bilayer of H-WSeTe (Se-W-Te from the bottom) sliding from AbA BcB to AbA CaC stacking, sites labeled bottom to top, uppercase for anions and lowercase for cations
functional: HSE06-D3(BJ) on r2SCAN+rVV10 geometries
remark: not checked against measurements
shift in the vacuum electrostatic potential step, Δ(V_above − V_below): 92.8 mV
switchable 2D polarization (half the absolute change in out-of-plane dipole moment per unit area): 0.411 pC/m

ZrSSe (Se-Zr-S from the bottom) on SnSe2 bilayer sliding from AbC AbC to AbC BcA stacking, stacking listed bottom to top, anions in uppercase, layers strained to a common in-plane lattice constant
functional: HSE06-D3(BJ) on r2SCAN+rVV10 geometries
remark: not checked against measurements
shift in the vacuum electrostatic potential step, Δ(V_above − V_below): 49.7 mV
switchable 2D polarization (half the absolute change in out-of-plane dipole moment per unit area): 0.220 pC/m

R-type (parallel) bilayer GaS sliding from the AbbA BccB state to the AbbA CaaC state, compressed along the stacking direction at 8 GPa, stacking written bottom first, anions in caps
functional: HSE06-D3(BJ) on r2SCAN+rVV10 geometries
remark: not checked against measurements
shift in the vacuum electrostatic potential step, Δ(V_above − V_below): 56.4 mV
switchable 2D polarization (half the absolute change in out-of-plane dipole moment per unit area): 0.250 pC/m